DFT results

When a Ge monovacancy in rutile germanium dioxide (charge -2, spin 1, about Ci symmetry, nucleus: Ge with 6 O at 1.74 to 1.96 Å, 1.9 Å from the atom with the most spin, mean of 2 alike) is calculated with DFT-HSE06 (remark: the isotropic part lacks core polarization), the isotropic ⁷³Ge hyperfine constant is 5.47 MHz and the anisotropic ⁷³Ge hyperfine coupling constant b (A∥ = a + 2b) is 0.14 MHz.
We ran DFT-HSE06 on a Ge monovacancy in zinc-blende SiGe (an ordered alloy, charge -1, spin 1/2, about Cs symmetry, nucleus: Ge with 4 Si at 2.40 to 2.42 Å, 6.26 Å from the atom with the most spin) (remark: a lower, rearranged state exists; the state is in doubt; the ground state is unsure; the isotropic part lacks core polarization) and found that its isotropic ⁷³Ge hyperfine constant is -3.28 MHz and its anisotropic ⁷³Ge hyperfine coupling constant b (A∥ = a + 2b) is -0.90 MHz.
We ran DD-PBE0 on HSE06 geometries on a vacancy of Ge in diamond-cubic Ge (Fd-3m) (at the measured lattice, charge -2, spin 1, about C3v symmetry, nucleus: Ge with 4 Ge at 2.45 to 2.46 Å, 4.27 Å from the atom with the most spin, mean of 3 alike) (remark: the ground state is unsure; probably depends on the cell's size; sensitive to the k-mesh; the isotropic part lacks core polarization) and found that its isotropic ⁷³Ge hyperfine constant is -2.45 MHz and its anisotropic ⁷³Ge hyperfine coupling constant b (A∥ = a + 2b) is -0.67 MHz.
We ran r2SCAN on HSE06 geometries on Si-site Ge next to Si-site Ge in low quartz (silica) (charge -1, spin 1/2, about C1 symmetry, nucleus: Ge with 4 O at 1.72 to 1.75 Å, part of the defect, 2.87 Å from the atom with the most spin) (remark: this charge is never the stable one; the isotropic part lacks core polarization) and found that its isotropic ⁷³Ge hyperfine constant is -2.49 MHz and its anisotropic ⁷³Ge hyperfine coupling constant b (A∥ = a + 2b) is 0.40 MHz.